- MoSTe (#164), Br atom occupying a S lattice site (BrS), site fraction 1/8: PBE+D3(BJ) unit-cell parameter a 3.321 angstrom, lattice constant c 12.99 angstrom, avg. dopant–NN distance (3 neighbors) 2.607 angstrom, ΔV_atom/V_atom 0.963 %
- In2Ga2AlN5 (#44), C atom occupying a N lattice site (CN) (next to 2 Al and 2 In), dopant: C, 20%: GGA-PBEsol unit-cell parameter a 3.271 angstrom, length of lattice vector b 16.57 angstrom, lattice constant c 4.783 angstrom, avg. dopant–NN distance (4 neighbors) 2.076 angstrom, ΔV_atom/V_atom 2.490 %